[DFT-HSE06] HfO2 film on the Si(001) substrate, Hf atom (bonded to 5 O at 2.01 to 2.17 Å and 1 Hf at 3.46 Å; 2.0 Å from the defect's centre; 6.7 Å into the amorphous HfO2 from the interface) at an O vacancy (charge 0; 6.6 Å into the amorphous HfO2 from the interface) in a stack (remark: one small model of the interface): net charge on Hf from ground-state IAO population analysis = 1.30 e
[HSE06 on HSE06+D3(BJ) geometries] non-crystalline HfO2 on top of a single MoS2 monolayer, Hf atom (bonded to 5 O at 2.00 to 2.29 Å and 1 Hf at 3.79 Å; 2.0 Å from the defect's centre; 5.5 Å into the amorphous HfO2 from the interface) at an O vacancy (charge 0; 4.2 Å into the amorphous HfO2 from the interface) in a stack (remark: one small model of the interface): net charge on Hf from ground-state IAO population analysis = 1.25 e
[DFT-HSE06] a-HfO2 on a-InGaZn4O7, Hf atom (bonded to 6 O at 2.02 to 2.35 Å and 1 F at 2.17 Å; bonded to the added F; 2.9 Å into the amorphous HfO2 from the interface) at an O vacancy with added F (charge +1; 1.8 Å into the amorphous HfO2 from the interface) in a stack (remark: one small model of the interface): net charge on Hf from ground-state IAO population analysis = 1.55 e
[DFT-HSE06] HfO2 (monoclinic, (001) orientation) on SiO2 (amorphous), Hf atom (bonded to 5 O at 1.92 to 2.18 Å; 3.6 Å from the defect's centre; 1.2 Å into the monoclinic HfO2 from the interface) at an O vacancy (charge +2; 3.4 Å into the monoclinic HfO2 from the interface) in a stack (remark: one small model of the interface; atoms move off their sites; the defect has rebonded away from its first site): net charge on Hf from ground-state IAO population analysis = 1.60 e
[DFT-HSE06] a-HfO2 on a-Al2O3, Hf atom (bonded to 1 H at 1.90 Å and 7 O at 2.00 to 2.73 Å; bonded to the added H; 1.1 Å into the amorphous HfO2 from the interface) at interstitial H (charge -1; 0.2 Å into the amorphous HfO2 from the interface) in a stack (remark: one small model of the interface; includes a wider rearrangement of the stack): net charge on Hf from ground-state IAO population analysis = 1.46 e